First-principles data

LuAlSi in Cmcm was studied in PBEsol + Boltzmann transport (remark: the same calculation in r2SCAN missed its lab check), where its electron-phonon resistivity at 373 K along [100] equals 14.7 micro-ohm cm, its ρ_b(373 K), phonon-limited equals 34.1 micro-ohm cm, its electron-phonon resistivity at 373 K along [001] equals 18.9 micro-ohm cm and its ρ_ph,avg at 373 K (average over directions) equals 20.0 micro-ohm cm.

CoYSi2 in Cmcm was studied in r2SCAN + Boltzmann transport (remark: this method missed its lab check), where its electron-phonon resistivity at 373 K along [100] equals 26.8 micro-ohm cm, its ρ_b(373 K), phonon-limited equals 94.1 micro-ohm cm, its electron-phonon resistivity at 373 K along [001] equals 20.4 micro-ohm cm and its ρ_ph,avg at 373 K (average over directions) equals 30.9 micro-ohm cm.

Within r2SCAN + Boltzmann transport, InNi2Lu2 in Cmmm (with b the longer of the a and b axes) (remark: this method missed its lab check) is found to have an electron-phonon resistivity at 373 K along [100] of 13.1 micro-ohm cm, a ρ_b(373 K), phonon-limited of 42.7 micro-ohm cm, an electron-phonon resistivity at 373 K along [001] of 15.8 micro-ohm cm and a ρ_ph,avg at 373 K (average over directions) of 18.4 micro-ohm cm.